Simulation summary

Crystal & Symmetry & Theory & Remark & Enthalpy of formation [eV per atom] \\
\hline
Sr$_{6}$ZrO$_{8}$ & Fm-3m & SevenNet-l3i5 (machine-learned potential) & - & -2.9 \\
IrSn$_{4}$ & P4/nbm & SCAN+rVV10 & doubtful: it includes the strain energy of another functional's geometry & -0.2 \\
Ir$_{4}$InSe$_{8}$ & F-43m & MS-PBEl & doubtful: it includes the strain energy of another functional's geometry & -0.2 \\
MnFeCo$_{3}$NiPd$_{2}$ & C2/m & MACE-MPA-0 (machine-learned potential) & - & 0.0 \\
YCo2Ge2 & P4/nmm & r2SCAN+rVV10 & - & -0.5 \\
Bi$_{4}$S$_{5}$Se & C2/m & PET-OMat-S+D3(BJ) (machine-learned potential) & - & -0.4 \\
PdPtAg$_{7}$ & P-6 & DFT (r2SCAN) & - & 0.0 \\
BaCaSn & Pnma & optPBE-vdW & doubtful: it includes the strain energy of another functional's geometry & -0.7 \\
Zn$_{2}$InAl$_{2}$ & I4/mmm & r2SCAN+SOC & - & 0.1 \\
TeSO4 & Ima2 & MACE-MPA-0 (machine-learned potential) & - & -1.2 \\
La$_{3}$In$_{3}$Sc$_{2}$O$_{12}$ & R3 & DFT (r2SCAN) & - & -3.0 \\
AgCu3 & P4/mmm & DFT (r2SCAN) & - & 0.1 \\
Rh3Ni5 & Cmmm & DFT-PBEsol & - & 0.1 \\
TiSnPtS$_{4}$Se$_{2}$ & Cm & rev-vdW-DF2 & - & -0.7 \\
ZrMoWO8 & Cc & DFT-PBEsol & - & -2.5 \\
Ba3W2O9 & R-3c & hybrid DFT (HSE06) & - & -2.7 \\